First-principles data

Crystal	System	Functional	Remark	Mean initial-state O 1s binding-energy shift (relative to the same atoms without the defect) [eV]
a-InGaZnO₄ (cooling rate 3 K/ps)	13 non-hydroxyl O atoms (those within 4 Å of the defect) at interstitial H (charge +1; as a hydroxyl; nearest metals Zn at 2.4 Å, Zn at 2.5 Å, In at 2.7 Å, Ga at 2.7 Å and Zn at 2.8 Å)	r2SCAN	not checked against measurements; a learned potential made the glass; includes a lasting rearrangement of the glass; without the cell's charged background, about 0.2 eV higher per unit of positive charge	0.02